{"formula": "monoclinic BaSrH2Br4", "sg": "Pm, monoclinic", "xc": "RPA@r2SCAN", "ΔH_mix relative to BaHBr2 (Pm) and SrHBr2 (Pm) [meV/atom]": -1.673}